DFT results

r2SCAN predicts that FeB-type hafnium monoboride in Pnma has a permittivity at 633 nm (ε1) of 6.9 and a permittivity at 633 nm (ε2) of 15.
r2SCAN gives Sc4GeSiC2 in P-6m2 a permittivity at 633 nm (ε1) of -2.5 and a permittivity at 633 nm (ε2) of 17.
r2SCAN gives TiPdSn in P63/mmc a permittivity at 633 nm (ε1) of 3.8 and a permittivity at 633 nm (ε2) of 18.
r2SCAN gives Ag6In in R-3 a permittivity at 633 nm (ε1) of -18 and a permittivity at 633 nm (ε2) of 4.8.
r2SCAN gives P3 S4 Y8 in C2/m a permittivity at 633 nm (ε1) of -2.0 and a permittivity at 633 nm (ε2) of 4.3.
r2SCAN+U gives Fe2 O6 Rh1 in P42/mnm a permittivity at 633 nm (ε1) of 3.5 and a permittivity at 633 nm (ε2) of 10.
r2SCAN gives Co1 Ta1 Ti4 in Cmmm a permittivity at 633 nm (ε1) of 2.8 and a permittivity at 633 nm (ε2) of 24.
r2SCAN predicts that Ca2 Sn1 Zn2 in Immm has a permittivity at 633 nm (ε1) of -12 and a permittivity at 633 nm (ε2) of 21.
r2SCAN+rVV10 gives Bi4 Ca2 Sc1 Zr1 in P2/m a permittivity at 633 nm (ε1) of 3.0 and a permittivity at 633 nm (ε2) of 9.1.
r2SCAN predicts that Rh7 Sn1 in Fm-3m has a permittivity at 633 nm (ε1) of -27 and a permittivity at 633 nm (ε2) of 25.
r2SCAN predicts that TiPo in P63/mmc has a permittivity at 633 nm (ε1) of 7.2 and a permittivity at 633 nm (ε2) of 7.6.
r2SCAN gives Al1 Cu2 Sr1 in R3m a permittivity at 633 nm (ε1) of -6.3 and a permittivity at 633 nm (ε2) of 7.6.
r2SCAN gives Hf6Al2N in Fm-3m a permittivity at 633 nm (ε1) of -1.7 and a permittivity at 633 nm (ε2) of 18.
r2SCAN gives B1 Ga2 Mg3 Ru3 in P-62m a permittivity at 633 nm (ε1) of 4.1 and a permittivity at 633 nm (ε2) of 18.
r2SCAN predicts that Au1 Ga4 Pt3 Y2 in P-4m2 has a permittivity at 633 nm (ε1) of -7.7 and a permittivity at 633 nm (ε2) of 12.
r2SCAN predicts that sodium thallide (NaTl) in P63/mmc has a permittivity at 633 nm (ε1) of -13 and a permittivity at 633 nm (ε2) of 16.
r2SCAN predicts that molybdenum mononitride (MoN) in P63/mmc has a permittivity at 633 nm (ε1) of -12 and a permittivity at 633 nm (ε2) of 16.
r2SCAN+rVV10 gives MgSnN in C2/m a permittivity at 633 nm (ε1) of -3.5 and a permittivity at 633 nm (ε2) of 5.8.
r2SCAN predicts that Ag1 Cu4 Tm1 in F-43m has a permittivity at 633 nm (ε1) of -1.4 and a permittivity at 633 nm (ε2) of 22.
r2SCAN predicts that Bi1 O3 Sr1 in R-3 has a permittivity at 633 nm (ε1) of 4.3 and a permittivity at 633 nm (ε2) of 0.03.
r2SCAN predicts that As1 La1 Pd2 Sb1 in P4/nmm has a permittivity at 633 nm (ε1) of 3.9 and a permittivity at 633 nm (ε2) of 14.
r2SCAN gives Ni20 P6 Sc3 in Fm-3m a permittivity at 633 nm (ε1) of 3.3 and a permittivity at 633 nm (ε2) of 20.
r2SCAN gives Hf1 Mg2 Pd9 in P4/mmm a permittivity at 633 nm (ε1) of 13 and a permittivity at 633 nm (ε2) of 25.
r2SCAN predicts that As1 Mg1 Pd1 Pt4 in P4/mmm has a permittivity at 633 nm (ε1) of 3.5 and a permittivity at 633 nm (ε2) of 33.